DFT results

| Crystal | Symmetry | Theory | Bulk modulus [GPa] |
|---|---|---|---|
| orthorhombic Ti3W | Immm | GGA-PBEsol | 143 |